First-principles data

| crystal | symmetry | case | method | remark | ionization energy [eV] |
|---|---|---|---|---|---|
| (111)-oriented Tl2SeCl6 surface | Fm-3m | - | r²SCAN | - | 7.12 |
| (0001)-oriented ZnSmPO surface | R-3m | - | r²SCAN | 4f levels left out | 4.59 |
| CuP3O9 | P212121 | (021) surface | r²SCAN+U | - | 8.48 |
| (011)-oriented monoclinic CrSrO4 surface | - | treated as non-magnetic | r²SCAN | - | 7.43 |
| (11-24)-oriented AuKTe surface | P63/mmc | - | r²SCAN+rVV10 | - | 4.04 |
| Mg2GeO4 | C2/m | (11-1) surface | r²SCAN | - | 5.87 |
| (101)-oriented ordered Hg0.5Zn0.5Te0.25S0.75 surface | C2 | - | r²SCAN+rVV10 | - | 5.85 |
| (101)-oriented BaS3 surface | P-421m | - | r²SCAN+rVV10 | - | 4.59 |
| (001)-oriented AuCsTe surface | Pmma | - | r²SCAN+rVV10 | - | 3.63 |
| (100)-oriented Ga2SrO4 surface | Pnma | - | r²SCAN | - | 3.50 |
| (100)-oriented HfMg2O4 surface | C2/m | - | r²SCAN | - | 6.59 |
| (100)-oriented HfRbF5 surface | Cmce | - | r²SCAN | - | 7.26 |
| (010)-oriented GaCuTeS surface | Cc | - | r²SCAN+rVV10 | - | 5.20 |
| Ba2WO5 | Pnma | (001) surface | r²SCAN | - | 3.93 |
| Mg4CdSe5 | P3m1 | (11-20) surface | r²SCAN | - | 6.20 |
| (101)-oriented SnCaBa surface | Pnma | - | r²SCAN+rVV10 | - | 2.63 |